[RPBE at r²SCAN's lattice] diamond cubic Si in Fd-3m, interstitial C next to interstitial N, charge 0, Cs symmetry, local vibrational mode: the 2nd highest of 6, shared by the defect's N and C: harmonic mode frequency ω (64-site supercell, Brillouin zone sampled at one point) = 988 1/cm